{"compound": "Sn2SiC", "space_group": "R3m", "method": "DFT (r2SCAN)", "crystal density [g cm⁻³]": 5.848, "average nearest-neighbor distance [angstrom]": 2.327, "lattice constant a [angstrom]": 3.276, "lattice constant c [angstrom]": 50.89, "mean Sn-site bond distance (CN = 4) [angstrom]": 2.892}
{"compound": "Ga2PN", "space_group": "Amm2", "method": "rev-vdW-DF2", "cell volume per atom [Å³ per atom]": 17}